First-principles data

With r2SCAN+rVV10, we obtain for RbPa2S5 (Immm) a magnetisation of 0.058 T and a spin polarisation at Fermi level of 100 %.

With r2SCAN, we obtain for V7Zn (R-3m) a magnetisation of 0.051 T and a spin polarisation at Fermi level of -1 %.

Calculations on Cu3Ni3Se8 (R-3m) with r2SCAN yield a magnetisation of 0.076 T and a spin polarisation at Fermi level of 39 %.

Calculations on Y2Fe17C3 (R-3m) with r2SCAN yield a magnetisation of 1.78 T and a spin polarisation at Fermi level of 39 %. In the lab, Y2Fe17C3 (phase not stated) shows a saturation magnetisation of 1.26 T.

With r2SCAN+rVV10, we obtain for Rb2Hg3UBr6 (C2/m) a magnetisation of 0.051 T.

Calculations on CrNi14Ge (P4/mmm) with r2SCAN yield a magnetisation of 0.34 T and a spin polarisation at Fermi level of -72 %.

With r2SCAN, we obtain for VHO (F-43m) a magnetisation of 0.94 T.

With r2SCAN, we obtain for Rb3Cu2PdCl9 (P-3m1) a magnetisation of 0.001 T and a spin polarisation at Fermi level of -75 %.

Calculations on Y4FeSn (P-1) with r2SCAN yield a magnetisation of 0.065 T and a spin polarisation at Fermi level of 64 %.

With r2SCAN, we obtain for MgMnAlS4 (Imma) a magnetisation of 0.35 T and a spin polarisation at Fermi level of 100 %.

Calculations on Ti2AuAl3 (R-3m) with r2SCAN yield a magnetisation of 0.19 T and a spin polarisation at Fermi level of -40 %.

Calculations on CrTeSe4 (P2/m) with r2SCAN+rVV10 yield a magnetisation of 0.18 T and a spin polarisation at Fermi level of 24 %.

Calculations on RbIn2PuI6 (R3) with r2SCAN+U yield a magnetisation of 0.12 T.

With r2SCAN, we obtain for Hf4MnPd15 (P4/mmm) a magnetisation of 0.17 T and a spin polarisation at Fermi level of 19 %.

Calculations on CoPdSe4 (P21/c) with r2SCAN yield a magnetisation of 0.14 T and a spin polarisation at Fermi level of 29 %.

With r2SCAN+rVV10, we obtain for AmSn3I8 (P3m1) a magnetisation of 0.17 T.

Calculations on Fe2PaHfO8 (I-4m2) with r2SCAN+U yield a magnetisation of 0.69 T and a spin polarisation at Fermi level of 100 %.

Calculations on FePd6Cu (P4/mmm) with r2SCAN yield a magnetisation of 0.53 T and a spin polarisation at Fermi level of -45 %.

With r2SCAN+U, we obtain for Cs4KPu3O12 (I4/m) a magnetisation of 0.16 T.

With r2SCAN+rVV10, we obtain for C11H13CuNO6 (P2_1) a magnetisation of 0.039 T.

Calculations on Na4LiVCl8 (Cmmm) with r2SCAN+U yield a magnetisation of 0.070 T.

Calculations on Zr3Fe20B6 (Fm-3m) with r2SCAN yield a magnetisation of 1.62 T and a spin polarisation at Fermi level of -42 %.

Calculations on VFe2Zn (Fm-3m) with r2SCAN yield a magnetisation of 0.82 T and a spin polarisation at Fermi level of -52 %.

With r2SCAN+U, we obtain for Rb3Ag2FeF9 (P-3m1) a magnetisation of 0.19 T and a spin polarisation at Fermi level of 100 %.